First-principles data

OH-terminated wurtzite ZnO(0001) with a bridging hydroxyl density of 5.6 nm⁻², HfCl4 adsorbed on a full inhibitor layer of (dimethylamino)trimethylsilane (bound by SiMe3(NMe2) + H* → SiC3H9* + C2H7N; 2.8 per nm²), less one molecule per cell,, 1.44 nm² periodic slab model
functional: r2SCAN+rVV10
remark: the polar slab has an unscreened field
shortest distance from the molecule's Cl to the surface's Zn: 2.29 Å
shortest distance from the molecule's Hf to the surface's O: 2.03 Å
height of the precursor's Hf above the undisturbed layer's top heavy atom: -0.6 Å
net Bader charge of the adsorbed molecule: -0.14 e